Calculated properties

Calculations on Na3FrI4 (space group Cmmm) with r2SCAN meta-GGA (remark: doubtful) yield a directionally averaged hole effective mass (harmonic mean) of 1.037 m0.
With DFT (PBEsol), we obtain for TiMo3C2Ge2 (space group P3m1) a bulk modulus of 211 GPa.
With DFT (PBEsol), we obtain for Nb4C2PS (space group P-6m2) (remark: doubtful: two programs disagree under PBEsol) a heat of formation of -0.92 eV atom⁻¹.
With r2SCAN meta-GGA, we obtain for Al2TiSi (space group I-4m2) (remark: doubtful) a ρab (phonon-limited, 300 K) of 27.78 micro-ohm cm, a phonon-limited resistivity along the c axis at 300 K of 65.11 micro-ohm cm, an electron-phonon coupling constant λ of 0.123 and an electronic MFP λe (T = 300 K) of 18.31 nm.
Calculations on NiCoScHf (space group Amm2) with DFT (PBEsol) yield a heat of formation of -0.40 eV atom⁻¹.
With HSE06 hybrid DFT, we obtain for Rh3Ge2 (space group P-3m1) a cell volume per atom of 14.8 Å³ per atom.
With MS-PBEl, we obtain for InGdPtGe2 (space group I-4m2) a density of states within about 0.2 eV of the Fermi energy of 0.489 states/eV per atom, an electron spin polarization in an energy window around EF of -2.79 % and a highest spin magnetic moment among all atomic sites of 6.870 Bohr magnetons.
With DD-PBE0+SOC, we obtain for Al2In2CaBaTe8 (space group P422) ((001) biaxial strain, ε = -1%) a calculated smallest valence-to-conduction band gap at the same k-point of 1.416 eV.
Calculations on AlSc2O (space group P6_3/mmc) with r2SCAN meta-GGA yield a heat of formation of -1.79 eV atom⁻¹.
With HSE06 hybrid DFT, we obtain for TaCs2OBrCl4 (space group I4mm) a calculated smallest valence-to-conduction band gap at the same k-point of 3.563 eV.
Calculations on PdLaSb (space group F-43m) with PET-OMat-S (machine-learned potential) yield a lowest ω_opt(Γ) (< 0 if imaginary) of 103.9 1/cm.
With DFT (PBEsol), we obtain for Sr3Ag2Cu2P4 (space group P-3m1) a lowest ω_opt(Γ) (< 0 if imaginary) of 31.02 1/cm.
With SevenNet-0 (machine-learned potential), we obtain for Mg3PdIr2 (space group Cmmm) a lowest ω_opt(Γ) (< 0 if imaginary) of 27.32 1/cm.
Calculations on CoTe (space group P63/mmc) (on the lattice of CrTe) with PBEsol+DMFT yield a largest long-lived d-shell local moment in the paramagnetic state of 1.218 Bohr magnetons, a max. instantaneous d moment of 1.722 Bohr magnetons and a quasiparticle mass renormalisation of 4.860.
Calculations on Fe4Sn3 (space group I4/mmm) with DFT (PBEsol) yield a density of states within about 0.2 eV of the Fermi energy of 0.817 states/eV per atom, an electron spin polarization in an energy window around EF of -33.91 % and a highest spin magnetic moment among all atomic sites of 2.415 Bohr magnetons.
With HSE06 hybrid DFT, we obtain for chalcopyrite CdSnP2 (space group I-42d) (+3% shear strain between [110] and [001]) a mean nearest-neighbour distance of 2.526 Å, a shortest bond length from Sn to its first coordination sphere of 2.507 Å and a longest center-to-vertex distance in the Sn coordination polyhedron of 2.530 Å.